Calculated properties

tetragonal GeNiPd (#129) / DFT (r2SCAN) / lattice constant a 3.609 Å / c 6.216 Å [experiment: a = 3.595, c = 6.272 Å (PbFCl type, X-ray diffraction)]
gas-phase dissociative electron attachment e⁻ + InMe2(CH2SiMe3) → InMe(CH2SiMe3)⁻ + CH3 / r2SCAN-D4//ωB97X-D3(BJ) (remark: not checked against measurements) / 0 K thermochemical limit for the reaction 1.02 eV
the reaction CH2C* → CHC* + H* on Al/Ni-terminated NiAl(110) / harmonic transition-state theory on rev-vdW-DF2 (remark: this method missed its lab check on barriers) / log10 k_fwd (s⁻¹) at 200 °C 4.5 / log10 k_fwd (s⁻¹) at 300 °C 5.9 / log10 k_fwd (s⁻¹) at 400 °C 7.0 / log10 of the reverse rate constant in s⁻¹ at 300 °C, per site at unit coverages 6.6
nickelphosphide (trinickel phosphide), r2SCAN-relaxed structure / DFT (r2SCAN) / areal ballistic conductance for transport normal to the (001) plane 0.601 ×10¹⁵ S/m² / areal ballistic conductance for transport normal to the (100) plane 0.346 ×10¹⁵ S/m² / areal ballistic conductance for transport normal to the (110) plane 0.343 ×10¹⁵ S/m² / areal ballistic conductance for transport normal to the (101) plane 0.570 ×10¹⁵ S/m² / areal ballistic conductance for transport normal to the (111) plane 0.543 ×10¹⁵ S/m²
amorphous InGaZnO4 (cooled at 3 K/ps), O atom (bonded to 1 Ga and 2 Zn at 1.79 to 2.02 Å), defect-free, quenched sample 7 / LAK on r2SCAN geometries (remark: such values missed their lab check; a learned potential made the glass) / NQCC C_Q for ¹⁷O 4.36 MHz
zircon-type ZrSiO4, nitrogen-on-oxygen substitution, charge -1, atom: Si with 3 O at 1.64 to 1.65 Å and 1 N at 1.65 Å, 1.7 Å from the defect / DFT (r2SCAN) / net Bader charge on Si in the ground state 3.14 e / change in Si Bader charge relative to the perfect crystal -0.05 e
the gas-phase reaction WF6 + Si(NH2)4 → W(NH2)F5 + SiF(NH2)3, second reactant: a molecular model of an amino group; surface modeled: silicon nitride / ωB97X-D3(BJ) / entropy of reaction at 298 K and 1 bar 36.6 J/(mol K) / reaction zero-point energy change ΔE_ZPE -0.9 kJ mol⁻¹
gaseous MgCpBr, name: bromo(cyclopentadienyl)magnesium / ωB97M-V//ωB97X-D3(BJ) / Mg 3s AO contribution to the excess-electron MO (optimized anion) 67 % / Br 4p AO contribution to the excess-electron MO (optimized anion) 8 % / fraction of the relaxed anion's excess-electron orbital outside the occupied free-atom shells 20 % / RMS orbital radius of the additional electron in the relaxed negative ion 2.5 Å
excess Ta atom in non-crystalline Ti42C17N41, initial guess: largest voids, structure relaxed, mean across sites / DFT (r2SCAN) (remark: a learned potential made the glass) / Bader effective charge of Ta at its stable site, positive for electron loss 2.07 e / V_B(Ta), relaxed site 12.6 Å3 / magnetic moment of Ta at rest 0.0 Bohr magnetons / distance from Ta to its nearest neighbor at rest 2.00 Å
cubic zirconium(IV) carbide (#225), interstitial ruthenium (Ru_i) diffusion / PBEsol on r2SCAN geometries (remark: not checked against measurements) / activation energy for migration in three dimensions 0.71 eV / solution energy at the highest saddle point, relative to bulk Ru 8.40 eV
gas-phase EI fragmentation SiBr2I + e⁻ → [SiBrI]⁺ + Br + 2e⁻ / r2SCAN-D4//ωB97X-D3(BJ) (remark: not checked against measurements) / 0 K thermochemical limit for the reaction 11.23 eV
bare W(110), reaction SiH2I2 → SiH2I* + I* at a full inhibitor layer of aniline (bound by aniline → C6H6N* + ½ H2; 2.0 per nm²), 1.48 nm² cell, gas at 10 Pa / transition-state theory on rev-vdW-DF2//r2SCAN+rVV10 (remark: not checked against measurements; an upper limit; with estimated vibrations) / log10 of the reactive uptake coefficient at 400 °C 0.0
hexagonal Ir3Lu5 (#193), r2SCAN-relaxed structure / r2SCAN + Boltzmann transport with a constant relaxation time (remark: this method missed its lab check on Hall coefficients for a constant mean free path; the mean Hall coefficient's sign depends on the scattering that is assumed; may not be converged) / ordinary Hall coefficient for B ∥ a and ω_cτ ≪ 1 at 295 K (R_H < 0 for electrons) 1.04 ×10⁻¹⁰ m³/C / 295 K low-field ordinary Hall coefficient (B along c, electrons negative, holes positive) 1.20 ×10⁻¹⁰ m³/C / directionally averaged low-field Hall coefficient R_0 at T = 295 K 1.09 ×10⁻¹⁰ m³/C
O vacancy near the HfO2/SiO2/Si0.75Ge0.25(001) interface (Si0.75Ge0.25 strained to Si), 0.7 Å into the amorphous SiO2 from interface 1, the upper (001) face of Si0.75Ge0.25 against SiO2, total charge +1, reaction: among the atoms of Si-H-Si, a step that breaks Si-H and forms Si-Si and O-H / HISS (remark: one path at one site in one model; the products have a lower arrangement; not checked against measurements) / reaction energy 0.99 eV
reaction N2H4* → 2 NH2* on Ru(0001) precovered with 1.3 (EtCp) per nm², surface cell area 1.59 nm² / rev-vdW-DF2 (remark: this method missed its lab check on clean surfaces' barriers) / activation barrier relative to the adsorbed reactant 0.34 eV / E_a,rev (from separately adsorbed products) 2.03 eV
the gas-phase dissociation Mo(EtCp)(CO)2(NO) → Mo(CO)2(NO) + EtCp / r2SCAN-D4//ωB97X-D3(BJ) (remark: not checked against measurements; the double hybrid and the other functionals disagree) / bond dissociation energy at 0 K 4.79 eV